{"formula": "Ga2O3 in the amorphous state", "case": "Ga atom (bonded to 4 O; 3.97 Å from the defect) at interstitial H (charge -1; as a hydroxyl; nearest metals Ga at 2.6 Å, Ga at 2.6 Å, Ga at 2.8 Å, Ga at 2.9 Å and Ga at 3.1 Å)", "xc": "LAK on r2SCAN geometries", "remark": "such values missed their lab check; a learned potential made the glass; metals trap two of the electrons, and in HSE06 such forms are almost never as stable as charge +1; includes a lasting rearrangement of the glass", "⁷¹Ga quadrupolar coupling constant C_Q [MHz]": 27.0}
{"formula": "tetragonal (P42/nmc) ZrO2 with Sr on 3.12% of the cation sites and compensating vacancies on 1.56% of the O sites", "case": "clamped to the polar phase's (001) plane at 0% biaxial strain, in its own lowest orientation, one quasi-random Zr31SrO63 cell", "xc": "HSE06 on r2SCAN+rVV10 geometries", "remark": "not checked against measurements", "calculated Eg (counting any defect levels) [eV]": 5.49}
{"formula": "non-crystalline SiO2 with 4.1 surface OH groups per square nanometer", "case": "reaction C4H11O3Si* + H* → Si(nBu)(OH)3 at a full inhibitor layer of butyltrihydroxysilane (bound by Si(nBu)(OH)3 + H* → SiC4H11O2* + H2O; 2.8 per nm²), A = 1.45 nm² per cell", "xc": "rev-vdW-DF2//r2SCAN+rVV10", "remark": "r2SCAN+rVV10 missed its lab check on layers' densities and losses; a higher saddle may lie on the way; one patch of a glass that a learned potential made; the saddle covers only part of the step; the slab has a lower form", "activation barrier [eV]": 1.64}
{"formula": "gaseous PtOCl2", "case": "name: dichlorooxoplatinum", "xc": "CCSD(T)//ωB97X-D3(BJ)", "remark": "not checked against measurements", "anion VDE [eV]": 4.05}
{"formula": "amorphous InGaO_x (In/Ga = 1/2)", "case": "H atom (neighbours Ga at 1.59 Å (which has 3 O), In at 2.31 Å (5 O); nearest O at 2.60 and 2.70 Å) at an O vacancy holding two H (charge +2; as one H on metal and a hydroxyl; the missing O was bonded to 1 In and 2 Ga; nearest metals Ga at 1.8 Å, In at 2.1 Å, Ga at 2.2 Å, In at 3.3 Å and Ga at 3.6 Å)", "xc": "LAK on r2SCAN geometries", "remark": "such values missed their lab check, which had only other elements; a learned potential made the glass; the structure isn't a minimum in HSE06", "nuclear quadrupole coupling constant C_Q of ²H [MHz]": 0.074, "electric field gradient asymmetry parameter": 0.09}
{"formula": "amorphous InGaZnO4 with a low mass density of 5.24 g cm⁻³", "case": "Ga atom (bonded to 4 O; 3.78 Å from the defect) at interstitial H (charge +1; as a hydroxyl; nearest metals Zn at 2.4 Å, Zn at 2.4 Å, In at 2.7 Å, In at 2.7 Å and In at 2.7 Å)", "xc": "r2SCAN", "remark": "such values missed their lab check; a learned potential made the glass", "⁷¹Ga quadrupolar coupling constant C_Q [MHz]": 13.4, "electric field gradient asymmetry parameter": 0.07}
{"formula": "h-BN-like Ga0.75Sc0.25N with 2.08% Y substitution on the cation sublattice, layers constrained to be planar", "case": "fully relaxed Ga35Sc12YN48 supercell, one special quasi-random structure", "xc": "HSE06 on r2SCAN+rVV10 geometries", "remark": "this method missed its lab check", "calculated Eg (counting any defect levels) [eV]": 2.71}
{"formula": "AlN(10-10) fully covered with Al–NH2 and N–H groups (one adsorbate per top-layer Al or N)", "case": "band of the wag of NH2 bonded to Al (one mode per cell) at the reacting site after the step N-H* + Hf(NMe2)4 → N-Hf(NMe2)3* + HNMe2, in-plane cell area of 0.9 nm²", "xc": "r2SCAN+rVV10", "remark": "noisy force constants; the product may have lower forms; less sure, as it couples to atoms that were held", "participation of the named motion in the band [%]": 72}
{"formula": "gaseous Be(OH)", "case": "name: hydroxoberyllium", "xc": "ωB97M-V without VV10//ωB97X-D3(BJ)", "remark": "not checked against measurements", "static isotropic electronic polarizability α_iso [Å^3]": 5.12}
{"formula": "gaseous TiCl4(OH2)", "case": "name: aquatetrachlorotitanium", "xc": "ωB97M-V//ωB97X-D3(BJ)", "remark": "not checked against measurements", "IP_vert [eV]": 11.12, "adiabatic ionization energy [eV]": 10.06, "electron affinity (vertical) [eV]": 2.45, "AEA [eV]": 3.10}
{"formula": "reaction NiO(dmap)* → NiO* + dmap* on Ni(111)", "case": "dmap: 1-dimethylamino-2-propoxide", "xc": "harmonic transition-state theory on r2SCAN+rVV10//rev-vdW-DF2", "remark": "the same calculation in rev-vdW-DF2 missed its lab check on barriers; the saddle has no imaginary mode on a rigid slab; DFT didn't follow the whole path", "200 °C forward rate constant, log10(k/s⁻¹)": 0.2, "300 °C forward rate constant, log10(k/s⁻¹)": 2.4, "400 °C forward rate constant, log10(k/s⁻¹)": 3.9, "log10(k_rev/s⁻¹) at 300 °C, per site at unit coverages": 7.0}
{"formula": "ligand substitution [Bi(H2O)8]³⁺ + C3H3N2⁻ → [Bi(C3H4N2)(OH)(H2O)5]²⁺ + 2 H2O in water", "case": "ligand, in any protonation state: imidazole", "xc": "PBE0-D3(BJ)/SMD//B3LYP-D4 with 12 explicit outer waters", "remark": "the same calculation in ωB97M-V/SMD missed its lab check; the method's mean absolute error on like measurements is 2.2 log units", "binding constant expressed as log10 K at 25 °C": 17.3}
{"formula": "aqueous oxidation of the Si-B bond of Si(OH)3-BH3⁻ (a cluster model of boron-doped silicon) by peracetic acid", "case": "etchant conc. 1 M, single-step oxidation, 3 added explicit H₂O", "xc": "LC-ωPBE-D3(BJ)/SMD//B3LYP-D4", "remark": "this method missed its lab check", "Gibbs free energy of the reactant complex relative to the separated reactants at 25 °C [kJ mol⁻¹]": 18.5, "Gibbs energy at 25 °C of the activated complex (forming Si···O and B···O, breaking Si···B and O···O) minus that of the isolated reactants [kJ mol⁻¹]": 130.2, "product-complex free energy at 25 °C, referenced to the free reactants [kJ mol⁻¹]": -485.4}
{"formula": "polar orthorhombic Hf0.5Zr0.5O2 (space group 29) with cation-site B at 6.25% and compensating O vacancies on 1.56% of the O sublattice", "case": "no applied stress, one quasirandom Hf15Zr15B2O63 supercell, single-domain homogeneous reversal, Pbcm-mediated, O crossing from one side of the cation planes to the other", "xc": "r2SCAN+rVV10", "remark": "not checked against measurements", "switching barrier Eb [meV per formula unit]": 227.8, "total energy change on polarization reversal with the dopant configuration frozen [meV per formula unit]": 19.1, "half the switched polarization along c [μC/cm2]": 74.8}
{"formula": "SiH3Br(a) → SiH2Br(a) + H(a) on the Mo(110) facet", "xc": "RPBE//rev-vdW-DF2", "remark": "it probably has a faster way to split; no saddle was found on the path", "top of the proposed energy profile, referenced to the adsorbed reactant [eV]": 0.00, "E_max(proposed path) − E(gas-phase reactant) [eV]": -1.83}
{"formula": "polar orthorhombic Hf0.5Zr0.5O2 (space group 29) with cation-site Ba at 3.12% and compensating O vacancies on 1.56% of the O sublattice", "case": "(001)-oriented film, ε = -1% (biaxial), one Zr16Hf15BaO63 special quasirandom structure, monodomain, x1 along the long cell axis, x3 along P referenced to fluorite", "xc": "PBEsol", "remark": "not checked against measurements", "elastic tensor component C44 [GPa]": 85, "elastic tensor component C55 [GPa]": 87, "elastic tensor component C66 [GPa]": 122}
{"formula": "reaction Si(OH)(CH3)3 + H3PO4 → Si(CH3)3(OP(O)(OH)2) + H2O in aqueous solution", "case": "1 molar in pure water, molecules treated as undissociated, explicit solvent omitted", "xc": "r2SCAN-D4/SMD//B3LYP-D4", "remark": "checked against only a few measurements", "reaction Gibbs energy ΔrG at 25 °C [kJ mol⁻¹]": -8.0}
{"formula": "Ag", "sg": "Fm-3m", "case": "Ga on Ag's site at the top of the slip by 1/6[11-2] on (111)", "xc": "r2SCAN", "remark": "not checked against measurements", "E_seg at the site nearest the fault plane, negative for binding [eV]": -0.017, "Δγ per 1% of sites (dilute random solution estimate) [mJ/m²]": -0.4}
{"formula": "reaction Ru(C6H6)(chd)(g) + 1/2 O2(g) → Ru(s) + 2 C6H6(g) + H2O(g)", "case": "chd: 1,3-cyclohexadiene", "xc": "RPBE//rev-vdW-DF2", "remark": "this method missed its lab check, putting depositions too far uphill", "reaction energy without zero-point or thermal corrections [eV]": -3.69, "ΔrG at 200 °C, pi = 1 bar for every gas [eV]": -4.79, "ΔrG at 300 °C, pi = 1 bar for every gas [eV]": -5.01, "ΔrG at 400 °C, pi = 1 bar for every gas [eV]": -5.23}
{"formula": "the gas-phase dissociation SbHF⁻ → SbH + F⁻", "xc": "ωB97M-V//ωB97X-D3(BJ)", "remark": "not checked against measurements", "reaction energy for dissociation at 0 K [eV]": 2.26}
{"formula": "an extra In atom in hydrogenated amorphous silicon carbide (SiC:H) with 42% H", "case": "charge 0, mean over cells' lowest sites", "xc": "r2SCAN", "remark": "the glass is a bond-switching model", "net spin moment [μ_B]": 1}
{"formula": "bare cubic TaN(100), distorted", "case": "C atom (bonded to 3 H and C; one of 2 alike) of intact adsorbed iPrOH, coverage 0.65 per nm²", "xc": "r2SCAN+rVV10", "remark": "the thin slab distorts; the surface is metastable, as it has a lower form", "C–H bond length [Å]": 1.09, "d_C-C [Å]": 1.51, "vertical offset Δz from the highest non-H atom of the pre-adsorption surface [Å]": 3.1}
{"formula": "amorphous In-Ga-Zn oxide (In:Ga:Zn = 10:1:1)", "case": "O atom (bonded to 3 In and 1 Zn; 3.91 Å from the defect) at an O vacancy (charge 0; the missing O was bonded to 4 In; nearest metals In at 2.0 Å, In at 2.0 Å, In at 2.5 Å, In at 3.0 Å and Zn at 3.4 Å)", "xc": "r2SCAN", "remark": "not checked against measurements; a learned potential made the glass; it may ionize in a larger cell; with the core hole its sign may differ", "initial-state contribution to the O 1s binding energy shift from the average over O atoms in the defect-free film [eV]": 0.43, "initial-state O 1s core-level binding energy shift relative to the same atom in the defect-free structure [eV]": 0.07}
{"formula": "4H-SiC", "case": "vacancy–F defect pair (V_Si–F_i), 4H polytype, charge -1, spin 1, on the hexagonal site of Si, about Cs symmetry, nucleus: Si with 4 C at 1.81 to 1.91 Å, 1.81 Å from the atom with the most spin, mean of 2 alike", "xc": "DD-PBE0 on HSE06 geometries", "remark": "the isotropic part lacks core polarization", "²⁹Si a_iso [MHz]": 11.4, "anisotropic ²⁹Si hyperfine constant b (A∥ = a + 2b) [MHz]": -0.27}